DFT results

Calculations on Ca4LuO(BO3)3 (space group Cm) with r2SCAN meta-GGA yield an energy offset between the first and second valence bands of 0.09 eV. With r2SCAN meta-GGA, we obtain for LuCaIO6 (space group P-31c, #163) an energy above the convex hull of 10 meV per atom, an atomization energy per atom of 4.81 eV atom⁻¹, a mass density of 5.85 g cm⁻³ and a formation energy with SOC of -2.052 eV atom⁻¹. With r²SCAN+rVV10, we obtain for C12H16OSi (space group P21, #4) a n(H 1s) per atom summed over filled states of 0.6, a H 1s-band center vs. VBM (occupied states) of -5.06 eV, a n(Si 3p) per atom summed over filled states of 1.5, a Si 3p-band center vs. VBM (occupied states) of -2.99 eV, a n(C 2p) per atom summed over filled states of 3.0 and a C 2p-band center vs. VBM (occupied states) of -4.55 eV. Calculations on LaKGeSe4 (space group P21, #4) with r²SCAN+rVV10 yield a b-axis hole mass mh,b of 0.24 mₑ, a hole effective mass at 5° from the a axis of 3.0 mₑ and a mh at 5° to the (001) plane normal of 12 mₑ. Calculations on Sn2InCo3 (space group P6/mmm, #191) with r2SCAN meta-GGA yield a total magnetic moment per atom of 0.00 μB per atom. With r2SCAN meta-GGA, we obtain for ZnCu4Ti (space group F-43m, #216) a first-neighbor distance r(Cu–Cu) of 2.38 Å, a shortest Cu–Zn bond length of 2.80 Å and a shortest Ti–Cu bond length of 2.80 Å. Calculations on C2H6Br2S (space group P21/c, #14) with r²SCAN+rVV10 yield an average QTAIM atomic volume of C of 10.9 Å³, an average QTAIM atomic volume of H of 6.0 Å³, an average QTAIM atomic volume of S of 20.9 Å³ and an average QTAIM atomic volume of Br of 35.4 Å³. Calculations on Ni2IrGa (space group P4/mmm) with r2SCAN meta-GGA yield a mean Bader charge on nickel atoms of 0.06 e, a mean Bader charge on iridium atoms of -0.80 e and a mean Bader charge on gallium atoms of 0.68 e.